Computed values

1. WMoRhCu (space group Pmmm, #47): DFT-PBEsol bulk elastic modulus 271 GPa
2. Ti2NbCuAl4 (space group Pmmm, #47): SevenNet-0 (machine-learned potential) bulk elastic modulus 121 GPa
3. BaPdF6 (space group Fm-3m, #225): DFT-PBEsol bulk elastic modulus 44 GPa
4. Rb2AuBr (space group R3m): PET-OMat-S (machine-learned potential) bulk elastic modulus 10 GPa
5. Ta2V3Ni (space group R-3m): MACE-MPA-0 (machine-learned potential) bulk elastic modulus 195 GPa
6. Si3GeC4 (space group P-43m): DFT (r2SCAN) bulk elastic modulus 218 GPa
7. Co2FeAl (space group P4/mmm, #123): DFT-PBEsol bulk elastic modulus 205 GPa
8. Ca3SnSe4 (space group Cmmm, #65): PET-OMAD-S (machine-learned potential) bulk elastic modulus 51 GPa
9. ZnScAlSSe3 (space group P1, #1): DFT-PBEsol bulk elastic modulus 33 GPa
10. CaAuZn2Ge (space group I4mm, #107): DFT-PBEsol bulk elastic modulus 79 GPa
11. AlGa3As2Sb2 (space group C2): DFT-PBEsol bulk elastic modulus 60 GPa
12. ordered Mg0.75Hg0.25S (space group P-43m, #215): PET-OMAD-S (machine-learned potential) bulk elastic modulus 57 GPa
13. HfTiW (space group Imma, #74): DFT-PBEsol bulk elastic modulus 166 GPa
14. LaTi2Zn (space group P4mm): PET-OMat-S (machine-learned potential) bulk elastic modulus 65 GPa
15. MgScPtRh (space group F-43m, #216): PET-MAD-S 1.6 (machine-learned potential) bulk elastic modulus 127 GPa
16. Pt2Pd2Co3Ni (space group C2/m, #12): EAM (force field) bulk elastic modulus 216 GPa
17. PbLa2SnO6 (space group R3, #146): hybrid DFT (HSE06) bulk elastic modulus 93 GPa
18. CsK2In2I5 (space group C2/m, #12): DFT (r2SCAN) bulk elastic modulus 12 GPa
19. ordered YGa0.5Al0.5 (space group P4/mmm, #123): PET-OMAD-S (machine-learned potential) bulk elastic modulus 63 GPa
20. Ti4Mn (space group I4/m): SevenNet-l3i5 (machine-learned potential) bulk elastic modulus 120 GPa
21. SrPdAg4 (space group P-6m2, #187): PET-OMat-S (machine-learned potential) bulk elastic modulus 69 GPa
22. LiZnSH (space group R-3m, #166): PET-MAD-S 1.6 (machine-learned potential) bulk elastic modulus 42 GPa
23. TaMoCuPt (space group Pmmm, #47): DFT-PBEsol bulk elastic modulus 245 GPa
24. In2SSe2 (space group Imm2, #44): DFT (r2SCAN) bulk elastic modulus 24 GPa